Computed values

TaRuCu2 [I4/mmm] was studied in r²SCAN, where its intensity reflection coefficient at 450 nm equals 60 %, its intensity reflection coefficient at 550 nm equals 57 %, its intensity reflection coefficient at 633 nm equals 54 % and its intensity reflection coefficient at 650 nm equals 54 %. Within r²SCAN+rVV10, Sr$_2$AgAs [Amm2] is found to have an intensity reflection coefficient at 450 nm of 35 %, an intensity reflection coefficient at 550 nm of 39 %, an intensity reflection coefficient at 633 nm of 43 % and an intensity reflection coefficient at 650 nm of 41 %. Sc3NSe [Cmcm] was studied in r²SCAN, where its intensity reflection coefficient at 450 nm equals 30 %, its intensity reflection coefficient at 550 nm equals 37 %, its intensity reflection coefficient at 633 nm equals 46 % and its intensity reflection coefficient at 650 nm equals 47 %. Ca$_2$GaSbP [P2$_1$/m] was studied in r²SCAN+rVV10, where its intensity reflection coefficient at 450 nm equals 36 %, its intensity reflection coefficient at 550 nm equals 34 %, its intensity reflection coefficient at 633 nm equals 35 % and its intensity reflection coefficient at 650 nm equals 35 %. Within r²SCAN, ZrPt$_6$Zn$_5$ [Cmmm] is found to have an intensity reflection coefficient at 450 nm of 53 %, an intensity reflection coefficient at 550 nm of 54 %, an intensity reflection coefficient at 633 nm of 55 % and an intensity reflection coefficient at 650 nm of 54 %. Within r²SCAN, PdAu [C2/m] is found to have an intensity reflection coefficient at 450 nm of 53 %, an intensity reflection coefficient at 550 nm of 58 %, an intensity reflection coefficient at 633 nm of 62 % and an intensity reflection coefficient at 650 nm of 63 %. NbPd$_6$Ag$_5$ [Cmmm] was studied in r²SCAN, where its intensity reflection coefficient at 450 nm equals 63 %, its intensity reflection coefficient at 550 nm equals 67 %, its intensity reflection coefficient at 633 nm equals 65 % and its intensity reflection coefficient at 650 nm equals 64 %. Within r²SCAN, La$_3$Ni$_2$Ge$_7$ [Cmmm] is found to have an intensity reflection coefficient at 450 nm of 52 %, an intensity reflection coefficient at 550 nm of 54 %, an intensity reflection coefficient at 633 nm of 59 % and an intensity reflection coefficient at 650 nm of 60 %.